the gas-phase dissociation In(NH2) → In + NH2 by B2GP-PLYP-D3(BJ)//ωB97X-D3(BJ) (remark: not checked against measurements) => bond strength (BDE, 0 K) 3.06 eV
bare rutile SnO2(110), ordered monolayer of the thiol C18H38S (R-SH → RS* + H*, R = octadecyl, H* on a surface anion) by rev-vdW-DF2 (remark: not checked against measurements; sensitive to the slab's thickness; a small difference, which magnifies errors; at one density or more, the slab's gap closes, so charge may pass between its sides) => ΔE_rxn per additional molecule for a coverage change from 3.11 to 4.66 nm⁻² (exothermic if negative) -1.6 eV